Calculations on rhombohedral lithium lutetium sulfide (LiLuS2) (R-3m) with r2SCAN yield a c44 of 24.04 GPa, a Poisson's ratio νH in the Hill approximation of 0.233, a longitudinal sound speed in the polycrystalline material of 4.385 km/s, a transverse wave speed cT in a polycrystalline solid of 2.588 km/s and an elastic Debye temperature θD of 317.8 K.
Calculations on tetragonal Hf-Zn-Ga compound HfZnGa2 (P4/mmm) with PET-OMat-S (machine-learned potential) yield a c44 of 50.98 GPa, a Poisson's ratio νH in the Hill approximation of 0.269, a longitudinal sound speed in the polycrystalline material of 4.233 km/s, a transverse wave speed cT in a polycrystalline solid of 2.381 km/s and an elastic Debye temperature θD of 308.4 K.